First-principles data

| formula | space group | system | method | remark | result |
|---|---|---|---|---|---|
| free-standing (01-11) film of 6 cation layers cut from hexagonal (P-3m1) La2O3 | - | indexed on a 3.9 × 3.9 × 6.1 Å cell, at -2% biaxial strain, bare | r²SCAN+rVV10 | not checked against measurements | surface energy per unit area (mean of both faces, relative to the equally strained crystal) 0.91 J/m2; energy relative to the bulk hexagonal (P-3m1) phase without strain 260.5 meV per cation; energy of the equally strained crystal that it was cut from relative to the bulk hexagonal (P-3m1) phase without strain 13.2 meV per cation; absolute difference in E_vac between the top and bottom surfaces 0.00 eV |
| unsupported 6-cation-layer HfO2 (110) slab cleaved from the tetragonal P42/nmc phase | - | indexed on a 3.6 × 3.6 × 5.2 Å cell, 2×1 cell, bare, held to its symmetry | r²SCAN+rVV10 | not checked against measurements; keeps its phase only while its symmetry is held | surface energy per unit area (mean of both faces) 2.29 J/m2; energy difference E − Em (m: bulk monoclinic P21/c phase) 746.0 meV per cation; relative energy (vs. this slab's lowest-energy structure found) 211 meV per cation; absolute difference in E_vac between the top and bottom surfaces 0.00 eV |
| a free-standing (100) film of 6 cation layers cut from antipolar orthorhombic (Pbca) Hf0.5Zr0.5O2 | - | indexed on a 10.0 × 5.2 × 5.1 Å cell, Hf and Zr in alternate planes, in-plane lattice relaxed, with areas as cut, bare | PBEsol on r²SCAN+rVV10 geometries | not checked against measurements | surface energy per unit area (mean of both faces) 1.81 J/m2; energy difference E − Em (m: bulk monoclinic P21/c phase) 541.6 meV per cation; relative energy of the parent bulk polymorph, referenced to bulk monoclinic P21/c 40.9 meV per cation; absolute difference in E_vac between the top and bottom surfaces 0.00 eV |
| 4-cation-layer free-standing (100) slab of NaCl-type ZnO (Fm-3m) | - | bare | LDA on r²SCAN+rVV10 geometries | not checked against measurements | surface energy per unit area (mean of both faces) 0.97 J/m2; energy above the bulk wurtzite phase (P63mc) 490.9 meV per cation; energy of the crystal that it was cut from relative to the bulk wurtzite (P63mc) phase 216.6 meV per cation; absolute difference in E_vac between the top and bottom surfaces 0.00 eV |
| isolated slab of 8 cation layers cleaved from bulk α-Al2O3 (corundum, R-3c) along the (0001) plane | - | indexed on a 4.8 × 4.8 × 13.0 Å cell, with 1 HCl taken up on each face per 20 Å² cell | one-shot HSE06 on r²SCAN+rVV10 orbitals and geometries | not checked against measurements | surface energy per unit area (mean of both faces, relative to the crystal and free HCl at 0 K) 0.27 J/m2; excess energy over the bulk corundum-type α phase (space group R-3c) and isolated HCl at 0 K 41.6 meV per cation; ΔE_ads per HCl vs. the bare slab (exothermic if negative) -1.794 eV |
| a free-standing (111) film of 5 cation layers cut from monoclinic (P21/c) ZrO2 | - | with 1 × (3 O replaced by 2 N) on each face per 49 Å² cell | r²SCAN on r²SCAN+rVV10 geometries | not checked against measurements | surface energy per unit area (mean of both faces, relative to the crystal and free NH3 and H2O at 0 K) 2.99 J/m2; ΔE vs. bulk m-phase (P21/c) and free NH3 and H2O at 0 K 922.3 meV per cation; energy of the substituted film plus released H2O minus that of the bare film plus consumed NH3, per 3 O replaced by 2 N 5.089 eV; absolute difference in E_vac between the top and bottom surfaces 0.00 eV |
| 9-cation-layer free-standing (210) slab of NaCl-type MgO (Fm-3m) | - | bare | HSE06 on r²SCAN+rVV10 geometries | not checked against measurements | surface energy per unit area (mean of both faces) 1.73 J/m2; energy relative to the bulk rock salt (Fm-3m) phase 470.6 meV per cation; absolute difference in E_vac between the top and bottom surfaces 0.00 eV |
| a free-standing (11-20) film of 10 cation layers cut from wurtzite (P63mc) GaN | - | with 1 NH3 taken up on each face per 29 Å² cell | PBEsol on r²SCAN+rVV10 geometries | not checked against measurements | surface energy per unit area (mean of both faces, relative to the crystal and free NH3 at 0 K) 0.90 J/m2; relative energy (bulk P63mc wurtzite plus free NH3 at 0 K set to zero) 161.3 meV per cation; ΔE_ads per NH3 vs. the bare slab (exothermic if negative) -1.717 eV |
| a free-standing (100) film of 6 cation layers cut from brookite (Pbca) TiO2 | - | indexed on a 9.2 × 5.4 × 5.1 Å cell, with 1 HF taken up on each face per 28 Å² cell | r²SCAN on r²SCAN+rVV10 geometries | not checked against measurements | surface energy per unit area (mean of both faces, relative to the crystal and free HF at 0 K) 0.19 J/m2; ΔE_ads per HF vs. the bare slab (exothermic if negative) -1.673 eV |
| PdAl | P213 | (201) surface, outer planes as cut: Al/Pd/Pd/Pd at depths of 0.0/0.2/0.4/0.8 Å | RPBE//rev-vdW-DF2 | not checked against measurements | surface energy per unit area (at mid-range chemical potentials) 1.63 J/m2 |
| Mo3Si | Pm-3n | (210) surface, outer planes as cut: Mo/Si/Mo/Mo4Si at depths of 0.0/0.5/1.1/1.6 Å | rev-vdW-DF2 | not checked against measurements | surface energy per unit area (at mid-range chemical potentials) 2.92 J/m2; surface energy per unit area (Si-poor limit) 2.94 J/m2; surface energy per unit area (Si-rich limit) 2.91 J/m2 |
| a free-standing (110) film of 7 cation layers cut from cubic (fluorite, Fm-3m) CeO2 | - | bare | HSE06 on r²SCAN+rVV10 geometries | not checked against measurements | surface energy per unit area (mean of both faces) 1.18 J/m2; energy relative to the bulk cubic (fluorite, Fm-3m) phase 436.7 meV per cation; absolute difference in E_vac between the top and bottom surfaces 0.00 eV |
| orthorhombic NiSi (nickel monosilicide) | #62 | (201) surface plane, outer planes as cut: Si/Ni/Si/Ni at depths of 0.0/0.4/0.5/0.6 Å, axes: 5.2 × 3.4 × 5.6 Å | optB88-vdW//rev-vdW-DF2 | not checked against measurements | surface energy per unit area 2.19 J/m2 |
| unsupported ultrathin film of rutile-phase SnO2 (P42/mnm) consisting of 4 cation planes parallel to (100) | - | bare | HSE06 on r²SCAN+rVV10 geometries | not checked against measurements | surface energy per unit area (mean of both faces) 1.33 J/m2; formation energy from the bulk rutile polymorph (P42/mnm) 628.9 meV per cation; absolute difference in E_vac between the top and bottom surfaces 0.01 eV |
| WSi2 (tungsten silicide) | - | (3 2 -1) face, C11b structure, unreconstructed, vicinal to (110), second lowest-energy edge termination in PBEsol at midway chemical potentials, whose least coordinated atom is Si with 5 neighbours, with 1 more Si atom per period than the crystal and its terraces would have | DFT (PBEsol) | not checked against measurements | surface energy per unit area (chemical potentials midway between the pure elements' limits) 2.66 J/m2 |
| orthorhombic TiSi2 (titanium disilicide) | #70 | (001) surface plane, axes: 4.8 × 8.3 × 8.5 Å | RPBE//rev-vdW-DF2 | not checked against measurements | surface energy per unit area 1.72 J/m2 |